Calculated properties

r2SCAN ΔSCF on r2SCAN+rVV10 geometries run on adsorbate-free Mo(110), N atom (bonded to 2 C and Si, and to Mo of the surface) of intact adsorbed SiH3(NEt2), coverage 0.89 per nm² (remark: its lab check passed, but had no case like this; at best metastable, as a reacted form is lower) finished: N 1s core-level binding energy relative to EF (calibrated against one experimental peak) = 398.67 eV
RPBE//r2SCAN+rVV10 run on F-covered AlN(10-10) at a coverage of 6.5 F atoms/nm², starting from the clean surface, removal of one surface atom as AlF3(g), 0.93 nm² cell (remark: not checked against measurements; a rebuilt layer, which a real surface needn't reach; an upper bound) finished: minimum removal energy over the sites sampled, any ligands coming from the surface = 6.61 eV